Computed values

Calculations on the (100) face of NbSiAs (P4/nmm) (t_film = 6.9 Å) with r2SCAN+D3(BJ)-ATM yield a surface energy of 2.2 J/m².
Calculations on the (311) surface of Cu (Fm-3m) (14.0 Å film) with DFT-PBE (remark: doubtful: it includes the strain energy of another functional's geometry) yield a surface energy of 1.7 J/m². In experiments on Cu (Fm-3m), the mean surface energy is 1.72 J/m² (polycrystal).
Calculations on the (100) face of BaSi (Cmcm) (t_film = 9.9 Å) with PET-OMat-S (machine-learned potential) yield a surface energy of 0.6 J/m².
With rev-vdW-DF2, we obtain for the (010) surface of WMo2C3 (Cm) (8.7 Å film) (remark: doubtful: it includes the strain energy of another functional's geometry) a surface energy of 3.9 J/m².
With SevenNet-l3i5 (machine-learned potential), we obtain for the (110) surface of Cs2YAgF6 (Fm-3m) (13.3 Å film) a surface energy of 0.2 J/m².
Calculations on the (001) face of ordered W₀.₅Mo₀.₅ (P2₁/m) (t_film = 15.6 Å) with DFT (LDA) (remark: doubtful: it includes the strain energy of another functional's geometry) yield a surface energy of 3.4 J/m².
Calculations on the (11-20) face of Pb₄C₃Ge (P3m1) (t_film = 7.9 Å) with DFT-PBE yield a surface energy of 0.6 J/m².
Calculations on the (11-20) face of NiAs-type ZrTe (P6₃/mmc) (t_film = 3.7 Å) with SevenNet-l3i5 (machine-learned potential) yield a surface energy of 0.8 J/m².
Calculations on the (10-11) face of GeSb₂Te₄ (R-3m) (t_film = 3.7 Å) with DFT-PBE (remark: doubtful: it includes the strain energy of another functional's geometry) yield a surface energy of 0.3 J/m².
With DFT-PBE, we obtain for the (010) face of ordered PtGe₀.₅Si₀.₅ (P2₁/m) (t_film = 7.4 Å) a surface energy of 1.2 J/m².
Calculations on the (100) face of MnFeNi₂ (I-4m2) (t_film = 3.6 Å) with DFT (LDA) (remark: doubtful: it includes the strain energy of another functional's geometry) yield a surface energy of 2.5 J/m².
Calculations on the (0001) face of Mo₂P₂O (R-3m) (t_film = 12.4 Å) with DFT (LDA) yield a surface energy of 1.1 J/m².